* orthorhombic BaCu2Ga5 (Immm): DFT-PBEsol bulk elastic modulus 69 GPa
* HfRhGe (Pnma): DFT-r2SCAN bulk elastic modulus 187 GPa
* tetragonal Ni5In2Bi (I4/mmm): PET-OMat-S (machine-learned potential) bulk elastic modulus 123 GPa
* monoclinic Pd7Ag4 (C2/m): EAM (force field) bulk elastic modulus 150 GPa